- monoclinic C₂H₈CdN₄O₈Re₂S₂ (P2₁/c): r2SCAN+rVV10 dNN(N–H) 1.01 Å, dNN(C–N) 1.32 Å, dNN(Re–O) 1.72 Å, dNN(C–S) 1.73 Å, dNN(Cd–O) 2.39 Å
- orthorhombic CaTiS₃ (calcium titanium sulfide) (Pnma): DFT (r2SCAN) electric field gradient Vzz at Ca -1.62 ×10²¹ V/m², Ca-site field-gradient asymmetry parameter 0.27, size of the Ca NMR quadrupolar coupling CQ 1.60 MHz, highest Ca NQR frequency 0.341 MHz, electric field gradient Vzz at Ti 1.09 ×10²¹ V/m², Ti-site field-gradient asymmetry parameter 0.36
- monoclinic Rb₂TlInCl₆ (P2₁/c): r2SCAN+rVV10 B/G 3.17, longitudinal sound velocity vL 2.77 km s⁻¹, transverse speed of sound 1.30 km s⁻¹, Debye velocity 1.47 km s⁻¹, characteristic Debye temperature Θ 139 K, minimum lattice thermal conductivity 0.30 W/m-K
- CsTlAg2I4 (I222): r2SCAN+rVV10 formation energy relative to the convex hull 75 meV per atom, cohesion energy 2.61 eV atom⁻¹, density 5.46 g/cc, spin-orbit-corrected formation energy per atom -0.671 eV atom⁻¹